[EAM (force field)] Co1 Fe1 Zr4 (I422) (remark: doubtful: it relaxed to a cell whose proportions differ from the given one's by over 8%): volume = 18.1 Å³ per atom
[r²SCAN] Cd1 Mn1 Se2 (P-3m1), 1:1 superlattice: volume = 21.8 Å³ per atom
[GGA-PBEsol] Sc2 Te3 (I4_1md): formation energy = -0.83 eV per atom
[r²SCAN] AlB2-type NbB2 (P6/mmm): density of states within about 0.4 eV of the Fermi level = 0.330 states/eV per atom
[LDA] Co2AlSi2 (P-3m1): calculated band gap = 0.00 eV
[r²SCAN] Cl1 O2 Sb1 Sr1 (P2_1/m): hole mass (harmonic mean over directions) = 1.390 m_e
[LDA] Mg3 S1 Se1 Te2 Zn1 (Pmm2), 1:1 superlattice (remark: doubtful: it includes the strain energy of another functional's geometry): formation energy = -0.93 eV per atom
[r²SCAN] U2CuNiP4 (P-4m2), 1 + 1 superlattice (remark: doubtful): formation energy = -0.86 eV per atom
[r²SCAN] RbAlAs (C2/m): hole mass (harmonic mean over directions) = 0.437 m_e
[optB86b-vdW] Mn2FeGe (F-43m) (remark: doubtful: the average over energy may be far from the value at the Fermi level itself, and can even change the other way): spin polarisation near the Fermi level = 60.51 %
[HSE] Ba1 Ca1 O4 (Cmme), 2:2 superlattice: volume = 14.6 Å³ per atom
[LDA] B4 V1 W1 (Pmmm), 1:1 superlattice: density of states within about 0.4 eV of the Fermi level = 0.473 states/eV per atom
[BEEF-vdW] Nb3Ti2Mo2 (R-3m): calculated band gap = 0.00 eV
[PBEsol+DMFT] V2CSn MAX phase: largest lasting moment of a d shell in the paramagnet = 0.208 μB, largest instantaneous moment of a d shell = 1.819 μB, mass enhancement of the quasiparticles = 1.259
[BLYP] ReGaSi (P4/nmm) (remark: doubtful: the gap is so narrow that the bands may be inverted): hole mass (harmonic mean over directions) = 0.267 m_e
[SevenNet-0 (machine-learned potential)] Al2 Ta3 Zr1 (Fmm2): formation energy = -0.16 eV per atom
[SevenNet-l3i5 (machine-learned potential)] antiperovskite Lu3AlC (Pm-3m): formation energy = -0.50 eV per atom
[HSE] Au1 Ca1 Co1 Si2 (I-4m2) (remark: doubtful): volume = 17.5 Å³ per atom
[GGA-PBEsol] Cl1 In1 (Fm-3m): hole mass (harmonic mean over directions) = 0.273 m_e
[GGA-PBEsol] Cu3 Li1 (Pm-3m): formation energy = -0.01 eV per atom
[r²SCAN] Ba1 Co1 La2 (R3m): volume = 37.3 Å³ per atom
[HSE] SnPbMg2Se2Te2 (P3m1), 1 + 1 superlattice: calculated band gap = 1.47 eV
[GGA-PBEsol] La2 Mg1 Pb1 (Fm-3m) (remark: doubtful: the average over energy may be far from the value at the Fermi level itself, and can even change the other way): density of states within about 0.4 eV of the Fermi level = 0.902 states/eV per atom
[HSE] Al1 Co1 Fe1 Ga1 Ir2 Mn2 (P-4m2), 2:2 superlattice: magnetic moment = 1.52 μB per atom